Relaxed structures from a DFT study of the Ga vacancy at the Sb core of the 90° Shockley partial in GaSb (F-43m)

They can include metastable forms and reference structures, such as a clean host or a free molecule. Learned potentials proposed many of the starting structures, and made any amorphous part.

The defect in the dipole's cell (Ga287Sb288, charge -2, net moment 0.9 μB), relaxed in r2SCAN:
575
Lattice="21.2393 -21.3152 0.0118 23.7565 21.3152 -0.032 0 0 17.3492" pbc="T T T"
Sb 22.113 -18.209 0.016
Ga 24.589 -17.312 0.013
Sb 24.485 -14.654 0.008
Sb 16.974 -14.635 0.01
Ga 19.478 -13.75 0.01
Ga 26.951 -13.72 0.001
Sb 11.884 -11.089 0.015
Sb 19.442 -11.085 0.008
Sb 26.917 -11.08 -0.002
Ga 21.95 -10.205 0.004
Sb 21.981 -7.545 0.005
Ga 24.489 -6.655 0
Ga 31.917 -6.695 0.015
Ga 9.303 -6.62 0.015
Ga 16.981 -6.64 -0.002
Sb 31.969 -4.061 0.027
Sb 39.171 -4.074 0.008
Sb 9.21 -3.953 0.018
Sb 24.605 -3.997 -0.004
Ga 4.141 -3.105 0.02
Ga 19.655 -3.103 -0.002
Ga 27.116 -3.098 -0.006
Sb 20.015 -0.455 -0.002
Ga 1.219 0.446 0.041
Ga 30.208 0.367 0
Sb 22.872 3.102 -0.005
Sb 38.341 3.084 0.02
Sb 15.525 3.237 -0.002
Ga 25.407 3.996 -0.002
Ga 40.831 4.014 -0.014
Ga 18.005 4.06 -0.001
Sb 33.117 6.585 0.019
Sb 18.073 6.695 0.005
Sb 25.517 6.658 -0.004
Ga 28.047 7.528 0.005
Ga 35.634 7.529 -0.003
Ga 20.561 7.568 -0.003
Sb 13.125 10.191 -0.015
Sb 20.577 10.215 0.004
Sb 28.073 10.198 -0.002
Ga 15.605 11.071 0.028
Ga 23.066 11.108 -0.006
Ga 30.59 11.088 0.01
Sb 23.02 13.765 -0.006
Sb 30.557 13.762 -0.006
Ga 18.036 14.602 -0.004
Ga 25.514 14.652 -0.01
Sb 25.402 17.311 -0.014
Ga 20.375 18.187 -0.006
Sb 3.764 -0.448 0.102
Ga 8.596 0.432 0.078
Ga 33.181 3.882 0.133
Sb 15.564 13.709 0.079
Ga 34.411 -3.042 0.19
Ga 14.951 0.677 0.337
Sb 34.645 -0.442 0.956
Ga 12.662 0.666 1.336
Sb 13.226 -3.855 2.003
Sb 37.493 -0.593 1.958
Sb 11.881 3.158 2.023
Sb 30.629 -11.092 2.144
Ga 13.171 -6.547 2.094
Ga 15.855 -3.041 2.141
Sb 31.423 -0.579 2.122
Sb 23.738 -0.445 2.148
Ga 26.298 0.442 2.088
Sb 26.673 3.091 2.146
Ga 7.029 4.057 2.122
Ga 14.294 4.15 2.131
Ga 9.418 7.595 2.097
Sb 18.374 -18.193 2.181
Ga 20.862 -17.3 2.184
Sb 20.745 -14.645 2.177
Sb 28.19 -14.619 2.153
Ga 15.671 -13.767 2.178
Ga 23.236 -13.761 2.173
Sb 15.662 -11.082 2.169
Sb 23.194 -11.106 2.17
Ga 33.128 -10.269 2.161
Ga 10.625 -10.165 2.191
Ga 18.18 -10.193 2.179
Ga 25.682 -10.21 2.17
Sb 25.706 -7.563 2.167
Sb 33.11 -7.647 2.169
Sb 10.633 -7.464 2.179
Sb 18.214 -7.521 2.185
Ga 20.741 -6.65 2.176
Ga 28.198 -6.685 2.158
Sb 5.452 -3.97 2.197
Sb 20.866 -3.988 2.182
Sb 28.283 -4.044 2.155
Ga 37.937 -3.198 2.177
Ga 23.396 -3.093 2.165
Ga 30.745 -3.12 2.163
Ga 7.959 -3.021 2.23
Sb 16.415 -0.425 2.241
Ga 18.91 0.449 2.2
Ga 42.485 0.465 2.151
Sb 34.442 2.79 2.211
Sb 4.593 3.102 2.171
Sb 19.159 3.106 2.17
Ga 29.268 3.925 2.152
Ga 36.881 3.916 2.152
Ga 21.661 3.998 2.166
Sb 29.321 6.612 2.159
Sb 36.92 6.614 2.152
Sb 21.774 6.656 2.165
Sb 14.356 6.762 2.168
Ga 31.869 7.482 2.2
Ga 16.851 7.572 2.174
Ga 24.278 7.554 2.164
Sb 16.852 10.206 2.189
Sb 24.311 10.217 2.165
Sb 31.876 10.186 2.175
Ga 19.331 11.098 2.171
Ga 26.819 11.106 2.164
Sb 19.28 13.743 2.172
Sb 26.788 13.772 2.162
Ga 21.755 14.642 2.164
Ga 29.296 14.677 2.166
Sb 21.637 17.294 2.157
Ga 24.108 18.194 2.151
Sb 23.757 20.853 2.162
Ga 35.565 -6.727 2.271
Ga 5.077 0.457 2.252
Sb 35.483 -4.096 2.366
Sb 7.67 -0.357 2.415
Sb 12.67 -0.374 3.869
Ga 12.073 -2.971 4.225
Ga 29.992 0.354 4.15
Ga 38.619 0.449 4.184
Ga 10.675 4.11 4.223
Sb 24.479 -14.656 4.343
Sb 16.97 -14.65 4.341
Ga 19.476 -13.762 4.345
Ga 26.957 -13.765 4.337
Sb 19.445 -11.098 4.341
Sb 26.907 -11.12 4.334
Ga 14.392 -10.157 4.328
Ga 21.952 -10.215 4.339
Ga 29.389 -10.243 4.32
Sb 21.987 -7.555 4.337
Sb 29.386 -7.614 4.327
Sb 14.409 -7.46 4.303
Ga 31.883 -6.815 4.336
Ga 24.49 -6.656 4.333
Sb 31.877 -4.21 4.303
Sb 24.611 -4.002 4.329
Sb 39.183 -4.05 4.349
Ga 19.621 -3.081 4.347
Ga 27.118 -3.107 4.317
Sb 27.45 -0.465 4.269
Sb 41.206 -0.454 4.266
Ga 1.235 0.455 4.332
Sb 30.512 2.996 4.325
Sb 15.444 3.106 4.276
Sb 22.888 3.102 4.329
Sb 38.305 3.109 4.292
Sb 8.206 3.229 4.324
Ga 33.174 3.767 4.344
Ga 17.932 3.99 4.332
Ga 25.425 3.991 4.312
Ga 40.819 3.999 4.31
Sb 18.042 6.646 4.339
Sb 10.658 6.739 4.251
Sb 25.533 6.66 4.323
Ga 20.534 7.535 4.331
Ga 28.064 7.54 4.317
Ga 35.63 7.502 4.323
Ga 13.132 7.606 4.335
Sb 13.119 10.229 4.339
Sb 20.562 10.189 4.333
Sb 28.098 10.22 4.324
Ga 23.051 11.092 4.333
Ga 30.621 11.133 4.331
Sb 23.007 13.749 4.331
Sb 30.621 13.827 4.327
Ga 18.037 14.621 4.345
Ga 25.499 14.638 4.327
Sb 25.378 17.296 4.321
Ga 20.381 18.21 4.317
Sb 22.121 -18.204 4.352
Ga 24.597 -17.306 4.353
Sb 11.884 -11.108 4.353
Ga 16.955 -6.603 4.352
Ga 9.386 -6.5 4.356
Sb 17.045 -3.929 4.362
Sb 9.409 -3.787 4.359
Ga 4.107 -3.119 4.352
Sb 3.748 -0.458 4.353
Sb 19.996 -0.435 4.422
Ga 15.156 0.433 4.39
Ga 22.552 0.451 4.355
Sb 33.126 6.514 4.366
Ga 15.614 11.064 4.361
Sb 15.581 13.694 4.393
Ga 34.244 -3.127 4.551
Ga 8.786 0.661 4.689
Sb 33.692 -0.521 4.911
Ga 11.07 0.653 5.692
Sb 31.16 -0.693 6.281
Sb 37.635 -0.492 6.438
Ga 42.481 0.452 6.429
Sb 11.825 3.142 6.371
Ga 9.428 7.579 6.441
Sb 18.352 -18.205 6.514
Ga 20.847 -17.312 6.52
Sb 20.737 -14.653 6.518
Sb 28.188 -14.612 6.521
Ga 15.692 -13.751 6.507
Ga 23.231 -13.77 6.516
Sb 15.671 -11.076 6.493
Sb 23.187 -11.112 6.511
Sb 30.632 -11.1 6.485
Ga 10.625 -10.173 6.518
Ga 18.19 -10.198 6.506
Ga 25.676 -10.22 6.501
Ga 33.119 -10.24 6.52
Sb 25.695 -7.573 6.504
Sb 33.11 -7.618 6.526
Sb 10.632 -7.473 6.521
Sb 18.227 -7.533 6.502
Ga 20.751 -6.656 6.504
Ga 28.187 -6.708 6.497
Ga 13.165 -6.551 6.492
Sb 28.253 -4.07 6.498
Sb 5.423 -4.005 6.511
Sb 20.878 -3.997 6.5
Sb 13.213 -3.857 6.481
Ga 30.748 -3.285 6.468
Ga 37.939 -3.15 6.507
Ga 23.408 -3.1 6.498
Ga 7.918 -3.049 6.507
Sb 23.779 -0.455 6.503
Ga 26.305 0.456 6.458
Sb 4.592 3.114 6.511
Sb 19.136 3.097 6.505
Sb 26.656 3.103 6.486
Ga 14.311 4.009 6.461
Ga 21.653 3.986 6.493
Ga 29.228 3.959 6.451
Ga 37.027 3.96 6.51
Ga 7.04 4.068 6.521
Sb 21.768 6.649 6.499
Sb 29.309 6.635 6.488
Sb 36.946 6.639 6.493
Sb 14.335 6.659 6.482
Ga 16.821 7.539 6.506
Ga 24.276 7.539 6.491
Ga 31.854 7.499 6.497
Sb 16.839 10.183 6.525
Sb 24.307 10.202 6.497
Sb 31.871 10.196 6.5
Ga 19.325 11.07 6.501
Ga 26.815 11.086 6.493
Sb 19.287 13.715 6.497
Sb 26.775 13.751 6.492
Ga 21.754 14.646 6.497
Ga 29.28 14.648 6.489
Sb 21.639 17.304 6.488
Ga 24.113 18.203 6.49
Sb 23.792 20.867 6.473
Ga 35.589 -6.759 6.574
Sb 35.531 -4.133 6.618
Ga 15.808 -3.002 6.553
Sb 7.33 -0.432 6.612
Ga 4.848 0.451 6.56
Ga 18.681 0.455 6.58
Sb 34.53 3.001 6.615
Sb 16.076 -0.342 6.736
Ga 35.137 0.369 6.908
Sb 11.067 -0.408 8.202
Ga 30.149 0.423 8.53
Sb 14.441 -7.515 8.638
Ga 11.708 -3.003 8.552
Sb 27.556 -0.46 8.594
Sb 41.368 -0.467 8.636
Ga 38.875 0.422 8.561
Ga 22.543 0.453 8.647
Sb 30.491 3.07 8.627
Ga 10.689 4.089 8.557
Sb 10.65 6.716 8.607
Ga 13.136 7.561 8.647
Sb 22.115 -18.209 8.69
Ga 24.589 -17.311 8.688
Sb 24.486 -14.653 8.683
Sb 16.967 -14.643 8.683
Ga 19.474 -13.754 8.687
Ga 26.953 -13.718 8.677
Sb 11.88 -11.105 8.691
Sb 19.44 -11.089 8.683
Sb 26.92 -11.077 8.673
Ga 14.401 -10.197 8.666
Ga 21.949 -10.206 8.68
Ga 29.412 -10.204 8.654
Sb 29.428 -7.562 8.666
Sb 21.982 -7.545 8.68
Ga 24.49 -6.654 8.675
Ga 31.922 -6.699 8.692
Ga 9.301 -6.622 8.689
Ga 16.978 -6.644 8.673
Sb 31.968 -4.055 8.688
Sb 39.188 -4.094 8.653
Sb 9.208 -3.955 8.693
Sb 17.102 -3.981 8.667
Sb 24.611 -3.994 8.675
Ga 4.138 -3.106 8.694
Ga 19.654 -3.104 8.672
Ga 27.126 -3.1 8.663
Sb 20.021 -0.457 8.67
Ga 1.22 0.446 8.717
Sb 8.27 3.11 8.659
Sb 22.875 3.101 8.664
Sb 38.341 3.056 8.675
Sb 15.526 3.237 8.672
Ga 33.101 3.884 8.709
Ga 25.411 3.994 8.655
Ga 40.832 4.008 8.667
Ga 18.005 4.063 8.672
Sb 33.104 6.584 8.684
Sb 18.072 6.698 8.677
Sb 25.518 6.656 8.664
Ga 28.049 7.523 8.66
Ga 35.631 7.508 8.66
Ga 20.561 7.568 8.669
Sb 13.126 10.187 8.656
Sb 20.576 10.216 8.675
Sb 28.073 10.194 8.666
Ga 15.608 11.063 8.696
Ga 23.066 11.107 8.666
Ga 30.592 11.079 8.672
Sb 15.572 13.698 8.735
Sb 23.018 13.764 8.666
Sb 30.557 13.756 8.664
Ga 18.046 14.584 8.662
Ga 25.512 14.65 8.663
Sb 25.399 17.309 8.659
Ga 20.385 18.183 8.662
Sb 3.765 -0.449 8.777
Ga 8.595 0.431 8.753
Ga 34.47 -3.256 8.864
Ga 14.952 0.678 9.011
Sb 34.989 -0.685 9.384
Ga 12.662 0.666 10.008
Sb 37.62 -0.656 10.627
Sb 13.225 -3.857 10.676
Sb 11.882 3.157 10.697
Sb 28.19 -14.622 10.827
Ga 23.239 -13.757 10.848
Sb 15.647 -11.11 10.844
Sb 23.198 -11.101 10.844
Sb 30.628 -11.098 10.818
Ga 33.128 -10.282 10.835
Ga 25.688 -10.202 10.845
Sb 33.114 -7.661 10.843
Sb 25.714 -7.551 10.842
Ga 28.21 -6.672 10.834
Ga 13.169 -6.548 10.767
Sb 28.304 -4.018 10.835
Ga 23.392 -3.095 10.839
Ga 15.854 -3.041 10.814
Sb 31.104 -0.505 10.798
Sb 23.731 -0.445 10.824
Ga 26.286 0.451 10.762
Ga 42.49 0.464 10.829
Sb 4.594 3.1 10.845
Sb 19.162 3.108 10.843
Sb 26.654 3.098 10.822
Ga 36.927 3.839 10.841
Ga 29.235 3.947 10.828
Ga 21.665 3.999 10.839
Ga 7.029 4.054 10.796
Ga 14.294 4.149 10.805
Sb 29.309 6.626 10.832
Sb 36.882 6.557 10.829
Sb 21.775 6.657 10.838
Sb 14.358 6.76 10.841
Ga 9.418 7.591 10.771
Ga 16.852 7.572 10.848
Ga 24.28 7.552 10.836
Sb 24.31 10.214 10.837
Sb 31.871 10.191 10.846
Ga 19.332 11.094 10.846
Ga 26.82 11.1 10.836
Sb 19.283 13.739 10.848
Sb 26.787 13.768 10.835
Ga 21.758 14.637 10.838
Ga 29.295 14.673 10.837
Sb 21.638 17.29 10.832
Ga 24.108 18.191 10.827
Sb 23.76 20.85 10.84
Sb 18.38 -18.196 10.857
Ga 20.868 -17.299 10.86
Sb 20.747 -14.644 10.852
Ga 15.65 -13.804 10.854
Ga 10.624 -10.169 10.863
Ga 18.169 -10.21 10.854
Sb 10.632 -7.467 10.852
Sb 18.207 -7.535 10.859
Ga 20.735 -6.657 10.85
Sb 5.45 -3.974 10.869
Sb 20.862 -3.993 10.856
Ga 37.997 -3.271 10.854
Ga 30.804 -3.162 10.861
Ga 7.956 -3.023 10.904
Sb 16.417 -0.426 10.914
Ga 5.076 0.455 10.927
Ga 18.912 0.451 10.872
Ga 31.854 7.491 10.868
Sb 16.852 10.206 10.864
Ga 35.588 -6.806 10.955
Sb 34.284 2.997 10.955
Sb 35.551 -4.182 11.059
Sb 7.668 -0.359 11.09
Ga 33.553 0.422 11.306
Sb 12.67 -0.374 12.542
Ga 12.073 -2.97 12.898
Sb 41.208 -0.464 12.942
Ga 29.887 0.426 12.932
Ga 38.619 0.435 12.928
Sb 15.445 3.106 12.95
Ga 10.675 4.107 12.896
Sb 10.659 6.736 12.925
Sb 22.125 -18.206 13.026
Ga 24.599 -17.307 13.026
Sb 16.964 -14.657 13.019
Sb 24.479 -14.657 13.017
Ga 19.473 -13.766 13.018
Ga 26.957 -13.767 13.01
Sb 11.881 -11.112 13.026
Sb 19.443 -11.102 13.015
Sb 26.906 -11.122 13.009
Ga 14.389 -10.161 13.002
Ga 21.95 -10.216 13.013
Ga 29.388 -10.249 12.993
Sb 21.985 -7.556 13.011
Sb 29.381 -7.619 13.004
Sb 14.407 -7.464 12.975
Ga 31.882 -6.842 13.01
Ga 24.489 -6.656 13.008
Ga 16.953 -6.606 13.025
Ga 9.385 -6.499 13.029
Sb 31.878 -4.229 13.012
Sb 24.608 -4.001 13.003
Sb 17.042 -3.932 13.034
Sb 9.408 -3.787 13.032
Ga 4.107 -3.122 13.027
Ga 19.617 -3.082 13.02
Ga 27.116 -3.11 13.001
Sb 3.747 -0.461 13.029
Sb 27.388 -0.456 12.975
Ga 1.234 0.453 13.011
Ga 22.547 0.452 13.034
Sb 30.453 3.048 13.032
Sb 22.886 3.103 13.007
Sb 38.31 3.088 13.001
Sb 8.206 3.227 12.998
Ga 17.934 3.99 13.006
Ga 25.423 3.994 13.001
Ga 40.829 3.994 12.985
Sb 18.043 6.646 13.014
Sb 25.53 6.662 13.002
Ga 20.535 7.536 13.007
Ga 28.061 7.54 13.006
Ga 35.63 7.497 13.01
Ga 13.133 7.601 13.009
Sb 13.122 10.222 13.014
Sb 20.562 10.189 13.01
Sb 28.096 10.22 13.002
Ga 15.619 11.048 13.046
Ga 23.052 11.09 13.008
Ga 30.618 11.135 13.008
Sb 23.007 13.747 13.008
Sb 30.62 13.828 13
Ga 18.046 14.604 13.029
Ga 25.499 14.635 13.001
Sb 25.377 17.293 12.997
Ga 20.393 18.2 13.001
Sb 39.199 -4.067 13.056
Sb 19.992 -0.435 13.095
Ga 15.157 0.433 13.062
Ga 33.082 3.88 13.149
Sb 33.096 6.582 13.071
Sb 15.592 13.674 13.096
Ga 34.288 -3.277 13.23
Ga 8.786 0.659 13.362
Sb 33.796 -0.686 13.768
Ga 11.07 0.652 14.365
Sb 31.147 -0.677 14.966
Sb 11.825 3.141 15.045
Ga 42.469 0.449 15.117
Ga 14.311 4.008 15.136
Ga 9.428 7.577 15.114
Sb 23.785 20.865 15.149
Sb 18.357 -18.206 15.191
Ga 20.851 -17.313 15.191
Sb 20.737 -14.654 15.191
Sb 28.188 -14.613 15.195
Ga 15.692 -13.752 15.186
Ga 23.232 -13.77 15.188
Sb 15.67 -11.075 15.167
Sb 23.187 -11.112 15.185
Sb 30.632 -11.102 15.159
Ga 10.624 -10.167 15.193
Ga 18.189 -10.198 15.181
Ga 25.677 -10.22 15.175
Ga 33.121 -10.247 15.193
Sb 25.694 -7.572 15.178
Sb 33.108 -7.624 15.205
Sb 10.632 -7.469 15.193
Sb 18.225 -7.533 15.175
Ga 20.749 -6.657 15.178
Ga 28.187 -6.708 15.175
Ga 13.165 -6.549 15.164
Sb 28.251 -4.068 15.177
Sb 5.425 -4.005 15.185
Sb 20.874 -3.998 15.172
Sb 13.213 -3.856 15.153
Ga 30.747 -3.282 15.173
Ga 37.93 -3.156 15.202
Ga 23.402 -3.101 15.173
Ga 7.919 -3.049 15.181
Ga 15.808 -3.002 15.227
Sb 23.762 -0.455 15.188
Sb 37.606 -0.5 15.159
Ga 4.849 0.45 15.234
Ga 26.281 0.462 15.181
Sb 4.593 3.113 15.186
Sb 19.135 3.097 15.179
Sb 26.648 3.107 15.181
Ga 21.652 3.986 15.172
Ga 29.219 3.963 15.205
Ga 37.018 3.962 15.206
Ga 7.04 4.067 15.194
Sb 21.768 6.649 15.175
Sb 29.303 6.64 15.184
Sb 36.943 6.642 15.178
Sb 14.336 6.658 15.158
Ga 16.822 7.535 15.185
Ga 24.276 7.54 15.172
Ga 31.839 7.529 15.219
Sb 16.842 10.178 15.212
Sb 24.307 10.203 15.174
Sb 31.865 10.217 15.185
Ga 19.326 11.069 15.182
Ga 26.815 11.087 15.172
Sb 19.288 13.715 15.188
Sb 26.776 13.752 15.168
Ga 21.755 14.644 15.176
Ga 29.281 14.648 15.165
Sb 21.642 17.303 15.175
Ga 24.116 18.202 15.168
Ga 35.584 -6.759 15.268
Sb 7.331 -0.432 15.288
Ga 18.679 0.455 15.254
Sb 34.514 3.016 15.304
Sb 35.522 -4.13 15.374
Sb 16.074 -0.341 15.41
Ga 35.149 0.404 15.78
Sb 11.069 -0.407 16.877
Ga 11.71 -3.002 17.226
Ga 10.689 4.09 17.232
Ga 14.405 -10.187 17.34
Ga 29.41 -10.207 17.327
Sb 29.425 -7.567 17.341
Sb 14.443 -7.507 17.311
Sb 17.103 -3.977 17.341
Sb 27.58 -0.467 17.276
Sb 41.339 -0.465 17.318
Ga 38.84 0.437 17.285
Ga 22.534 0.454 17.331
Sb 30.549 3.038 17.325
Sb 8.269 3.111 17.333
Sb 10.65 6.718 17.282
Ga 13.135 7.563 17.323
